Computed values

At the r2SCAN level, PbB₂HfO₆ in R-3, #148 shows a mean electron mass of 0.70 electron masses.
According to PBEsol, Mg2SeS in P4/nmm (4 + 4 superlattice) has a mean lattice thermal conductivity at 300 K of 6.762 W/(m K), a lattice thermal conductivity across the c axis at 300 K of 7.457 W/(m K), a lattice thermal conductivity along the c axis at 300 K of 5.372 W/(m K) and a mean lattice thermal conductivity at 300 K with a single isotope of each element of 6.925 W/(m K).
According to rSCAN, RhPtNi2Ge2 in P4mm has a density of states within about 0.2 eV of the Fermi level of 0.418 states/eV per atom.
According to r2SCAN, InBN₂ in P-4m2, #115 (+1.5% equibiaxial strain in (110)) has a strain normal to the (110) plane of -1.527 %.
According to r2SCAN, AgInBr₄ in I-4, #82 (at 3 gigapascals) has a volume of 29.0 Å³ per atom.
At the Stillinger-Weber (force field) level, Cd5SSeTe3 in R3m (-0.8% uniaxial strain along [0001]) (remark: without LO-TO splitting) shows a top optical phonon of 338 cm⁻¹.
According to PBEsol, BaAgBSe3 in C2/m (at 6 GPa) has a calculated band gap of 0.48 eV.
At the HSE06 level, Ti₂ZrVGe₂ in P-4m2, #115 (-0.5% equibiaxial strain in (001)) shows a volume of 16.6 Å³ per atom.